* Mg4Zn4Te3Se5 [#1]: r2SCAN E_f -1.00 eV per atom
* vacancy-ordered double perovskite rubidium hafnium chloride [#225], (111) surface plane, 5.8 Å film: HSE06 electron affinity χ 2.19 eV